Calculated properties

## additional copper atom in the amorphous LaAlO3 matrix, εF = Eg/2, referenced to the VBM
r²SCAN results
remark: not checked against measurements; a learned potential made the glass
most stable charge state: 1 e

## gas-phase reaction TaF5(NCMe) → TaF5 + MeCN, NCMe: acetonitrile
ωB97M(2)//PBE0-D3(BJ) results
remark: not checked against measurements
DH_298 (bond dissociation enthalpy): 94.6 kJ mol⁻¹